Computed values

gaseous CH2tBu, name: neopentyl radical; ωB97X-D3(BJ); total Hirshfeld charge of the CH2 moiety 0.00 e; Hirshfeld charge on the C atom not bonded to H -0.02 e; q_Hirshfeld per CH3 group 0.01 e; sum of Hirshfeld atomic spin populations over the CH2 group 0.85; Hirshfeld N_α − N_β for the C atom bearing no H 0.05; lowest CH3 group spin population (Hirshfeld) 0.02